{"formula": "CaRh2GaSi", "sg": "P4/nmm", "xc": "r2SCAN", "ε2^inter(3 eV)": 10, "ε2^inter(5 eV)": 4.6}
{"formula": "YSc3Fe", "sg": "Pm-3m, no. 221", "xc": "r2SCAN", "ε2^inter(0.5 eV)": 45, "ε2^inter(0.75 eV)": 27, "ε2^inter(1 eV)": 17, "ε2^inter(1.25 eV)": 17, "ε2^inter(1.5 eV)": 18, "ε2^inter(2 eV)": 18}
{"formula": "CaCu5Al7", "sg": "Imm2, no. 44", "xc": "r2SCAN", "ε2^inter(0.5 eV)": 56, "ε2^inter(0.75 eV)": 49, "ε2^inter(1 eV)": 38, "ε2^inter(1.25 eV)": 32, "ε2^inter(1.5 eV)": 32, "ε2^inter(2 eV)": 31}
{"formula": "Zr2InS", "sg": "R3m", "xc": "r2SCAN", "ε2^inter(0.5 eV)": 24, "ε2^inter(0.75 eV)": 24, "ε2^inter(1 eV)": 41, "ε2^inter(1.25 eV)": 32, "ε2^inter(1.5 eV)": 25, "ε2^inter(2 eV)": 24}
{"formula": "Pd3PtIn4", "sg": "R3, no. 146", "xc": "r2SCAN", "ε2^inter(0.5 eV)": 60, "ε2^inter(0.75 eV)": 38, "ε2^inter(1 eV)": 26, "ε2^inter(1.25 eV)": 36, "ε2^inter(1.5 eV)": 26, "ε2^inter(2 eV)": 22}
{"formula": "VGa2Al", "sg": "I-4m2, no. 119", "xc": "r2SCAN", "ε2^inter(3 eV)": 21, "ε2^inter(5 eV)": 21}
{"formula": "CaPdGa2Ge", "sg": "Imm2", "xc": "r2SCAN", "ε2^inter(3 eV)": 16, "ε2^inter(5 eV)": 7.4}
{"formula": "BaIrZn2Sn", "sg": "P4/mmm, no. 123", "xc": "r2SCAN", "ε2^inter(0.5 eV)": 4.9, "ε2^inter(0.75 eV)": 7.4, "ε2^inter(1 eV)": 8.7, "ε2^inter(1.25 eV)": 9.8, "ε2^inter(1.5 eV)": 12, "ε2^inter(2 eV)": 14}
{"formula": "YNb2Pd9", "sg": "I4/mmm", "xc": "r2SCAN", "ε2^inter(0.5 eV)": 22, "ε2^inter(0.75 eV)": 28, "ε2^inter(1 eV)": 21, "ε2^inter(1.25 eV)": 22, "ε2^inter(1.5 eV)": 28, "ε2^inter(2 eV)": 28}
{"formula": "Ti6AsN4", "sg": "Cmcm, no. 63", "xc": "r2SCAN", "ε2^inter(0.5 eV)": 87, "ε2^inter(0.75 eV)": 66, "ε2^inter(1 eV)": 43, "ε2^inter(1.25 eV)": 34, "ε2^inter(1.5 eV)": 28, "ε2^inter(2 eV)": 20}
{"formula": "Hf2PtAu6", "sg": "C2/m, no. 12", "xc": "r2SCAN", "ε2^inter(0.5 eV)": 51, "ε2^inter(0.75 eV)": 31, "ε2^inter(1 eV)": 29, "ε2^inter(1.25 eV)": 27, "ε2^inter(1.5 eV)": 22, "ε2^inter(2 eV)": 21}
{"formula": "YAgZn11", "sg": "C2/m, no. 12", "xc": "r2SCAN", "ε2^inter(3 eV)": 17, "ε2^inter(5 eV)": 4.6}
{"formula": "Zr4RhCu", "sg": "P4/mmm, no. 123", "xc": "r2SCAN", "ε2^inter(3 eV)": 14, "ε2^inter(5 eV)": 11}
{"formula": "La4Sb2PSe", "sg": "P2/m", "xc": "r2SCAN+rVV10", "ε2^inter(3 eV)": 9.2, "ε2^inter(5 eV)": 7.6}
{"formula": "Ba2RuIrSi2", "sg": "P-4m2, no. 115", "xc": "r2SCAN+rVV10", "ε2^inter(0.5 eV)": 11, "ε2^inter(0.75 eV)": 17, "ε2^inter(1 eV)": 16, "ε2^inter(1.25 eV)": 19, "ε2^inter(1.5 eV)": 15, "ε2^inter(2 eV)": 7.9}
{"formula": "LaCuAsF", "sg": "P4/nmm", "xc": "r2SCAN", "ε2^inter(3 eV)": 12, "ε2^inter(5 eV)": 5.8}